Calculated properties

Q: What does hybrid DFT (HSE06) give for In substituting for Zn (site 1 of 3) in Cd5Zn3Se6Te2 (R3m) (1 in 9)?
A: The calculated energy gap between occupied and unoccupied states is 0.000 eV.

Q: What does DFT (PBEsol) give for S at the Te position (STe) (site 5 of 6) in a sheet of Bi₂SbGaTe₆ (on 1 of 12 sublattice sites)?
A: The calculated energy gap between occupied and unoccupied states is 0.151 eV.

Q: What does hybrid DFT (HSE06) give for In₃GaAs₂Sb₂ (#25)?
A: The calculated energy gap between occupied and unoccupied states is 0.064 eV.

Q: What does vdW-DF2 give for TeAs₂ (#164)?
A: The calculated energy gap between occupied and unoccupied states is 0.000 eV.

Q: What does hybrid DFT (HSE06) give for Na at the Al position (NaAl) in TiSi2-type RuAl₂ (25% Na-doped)?
A: The calculated energy gap between occupied and unoccupied states is 0.000 eV.

Task: estimate the hybrid DFT (HSE06) result for Sn at the Te position (SnTe) in stannite Cu₂CdSiTe₄ (on 1 of 16 sublattice sites).
Answer: calculated energy gap between occupied and unoccupied states 0.000 eV

Q: What does DFT (PBEsol) give for Ag₃AsS₄ (#31)?
A: The calculated energy gap between occupied and unoccupied states is 0.246 eV.

Q: What does DD-RSH-CAM give for Sb at the Mg position (SbMg) in akimotoite (MgSiO₃) (#148) (on 1 of 14 sublattice sites)?
A: The calculated energy gap between occupied and unoccupied states is 3.897 eV, the net magnetic moment of the simulation cell (spin only) is 1 μ_B and the maximum site-projected spin moment is 0.219 μ_B.

Task: estimate the DFT (PBEsol) result for a neutral Ga vacancy (site 1 of 6) in Ga6N4PAs (P3m1) (36-atom cell) (remark: doubtful: the moment doesn't fit the electron count, so bands are partly filled on this k-mesh).
Answer: calculated energy gap between occupied and unoccupied states 0.000 eV

Task: estimate the DFT (r2SCAN) result for a neutral vacancy on the F sublattice (VF) in CsHgAlF₆ (#149) (calculated in a cell of 27 atoms).
Answer: calculated energy gap between occupied and unoccupied states 0.834 eV

Task: estimate the r2SCAN-L result for In₅AlN₅As (#156).
Answer: calculated energy gap between occupied and unoccupied states 0.000 eV

Task: estimate the hybrid DFT (HSE06) result for a neutral vacancy on the Hg sublattice (VHg) (site 2 of 4) in Hg₄ZnSe₂Te₃ (#8) (calculated in a cell of 30 atoms).
Answer: calculated energy gap between occupied and unoccupied states 0.000 eV

Task: estimate the hybrid DFT (HSE06) result for Bi at the Sn position (BiSn) in a sheet of Sn₂GeS₂Se₄ (16.7% Bi-doped) (remark: doubtful: a missing or small moment may come from starting with too little spin, or none).
Answer: calculated energy gap between occupied and unoccupied states 0.000 eV

Task: estimate the DD-RSH-CAM result for Cu at the Mn position (CuMn) (9-fold site) in Ca₂Mn₂O₂SSe (#1) (on 1 of 8 sublattice sites).
Answer: calculated energy gap between occupied and unoccupied states 3.196 eV, net magnetic moment of the simulation cell (spin only) 4 μ_B and maximum site-projected spin moment 4.257 μ_B

Q: What does DFT (PBEsol) give for a neutral vacancy on the Sb sublattice (VSb) (next to 1 Al and 3 Ga) in In₂Ga₄AlSb₇ (#44) (calculated in a cell of 28 atoms)?
A: The calculated energy gap between occupied and unoccupied states is 0.000 eV.

Task: estimate the hybrid DFT (HSE06) result for Al at the Hg position (AlHg) (site 2 of 2) in MgCdHgS₃ (#156) (on 1 of 6 sublattice sites).
Answer: calculated energy gap between occupied and unoccupied states 0.000 eV

Q: What does hybrid DFT (HSE06) give for Fe substituting for B in CuBS2 (I-42d) (1 in 8)?
A: The calculated energy gap between occupied and unoccupied states is 1.417 eV, the net magnetic moment of the simulation cell (spin only) is 5 μ_B and the maximum site-projected spin moment is 3.750 μ_B.

Q: What does r2SCAN+D3(BJ) give for As at the Se position (AsSe) (next to 3 Pt) in Sn₃PtS₆Se₂ (#156) (on 1 of 6 sublattice sites)?
A: The calculated energy gap between occupied and unoccupied states is 0.000 eV.

Q: What does HISS give for a neutral vacancy on the P sublattice (VP) (site 4 of 5) in Ga₃Al₅P₅As₃ (#8) (calculated in a cell of 32 atoms)?
A: The calculated energy gap between occupied and unoccupied states is 0.000 eV.

Q: What does DFT-LDA give for Cd at the Ga position (CdGa) (site 4 of 5) in InGa₅PAs₅ (#6) (on 1 of 10 sublattice sites)?
A: The calculated energy gap between occupied and unoccupied states is 0.000 eV.

Task: estimate the hybrid DFT (HSE06) result for Hf at the Co position (HfCo) in epsilon-CoSi (12.5% Hf-doped).
Answer: calculated energy gap between occupied and unoccupied states 0.000 eV

Task: estimate the RS-DDH result for Co at the Si position (CoSi) in Mg₂SiO₄ (#164) (on 1 of 6 sublattice sites).
Answer: calculated energy gap between occupied and unoccupied states 5.024 eV, net magnetic moment of the simulation cell (spin only) 5 μ_B and maximum site-projected spin moment 3.227 μ_B

Q: What does M06-SX give for Ga at the Pb position (GaPb) in Pb₂Ti₃O₈ (#2) (on 1 of 4 sublattice sites)?
A: The calculated energy gap between occupied and unoccupied states is 1.952 eV, the net magnetic moment of the simulation cell (spin only) is 1 μ_B and the maximum site-projected spin moment is 0.814 μ_B.

Q: What does BEEF-vdW give for S substituting for Se in SrFe2OSe2 (Pmmn) (1 in 8) (remark: not the ground state)?
A: The calculated energy gap between occupied and unoccupied states is 0.000 eV.

Task: estimate the DFT (r2SCAN) result for In₄GaAs₃Sb₂ (#8).
Answer: calculated energy gap between occupied and unoccupied states 0.000 eV

Task: estimate the DD-r2SCANH result for In at the Mg position (InMg) in LiNbO3-type MgTiO₃ (on 1 of 8 sublattice sites).
Answer: calculated energy gap between occupied and unoccupied states 0.000 eV, net magnetic moment of the simulation cell (spin only) 1 μ_B and maximum site-projected spin moment 0.159 μ_B

Task: estimate the DFT (PBEsol) result for a neutral S antisite on the Se site (SSe) (site 2 of 5) in Mo₄S₂Se₅Te (#156) (calculated in a cell of 36 atoms).
Answer: calculated energy gap between occupied and unoccupied states 0.090 eV

Q: What does hybrid DFT (HSE06) give for As at the S position (AsS) (next to 3 Cd) in PbCd₃S₄ (#6) (on 1 of 16 sublattice sites)?
A: The calculated energy gap between occupied and unoccupied states is 0.726 eV, the net magnetic moment of the simulation cell (spin only) is 1 μ_B and the maximum site-projected spin moment is 0.279 μ_B.

Task: estimate the hybrid DFT (HSE06) result for Fe substituting for Cu in Cu2CdSnTe4 (I-42m) (12.5% Fe).
Answer: calculated energy gap between occupied and unoccupied states 0.501 eV, net magnetic moment of the simulation cell (spin only) 3 μ_B and maximum site-projected spin moment 3.011 μ_B

Q: What does hybrid DFT (HSE06) give for AgInSe2 (R-3m)?
A: The calculated energy gap between occupied and unoccupied states is 0.195 eV.

Q: What does LC-ωPBE give for Bi substituting for Sn in CaSnO3 (R-3) (1 in 8)?
A: The calculated energy gap between occupied and unoccupied states is 6.015 eV, the net magnetic moment of the simulation cell (spin only) is 1 μ_B and the maximum site-projected spin moment is 0.193 μ_B.

Q: What does hybrid DFT (HSE06) give for a neutral As antisite on the Sb site (AsSb) in ordered InAs₀.₇₅Sb₀.₂₅ (#1) (calculated in a cell of 32 atoms)?
A: The calculated energy gap between occupied and unoccupied states is 0.199 eV.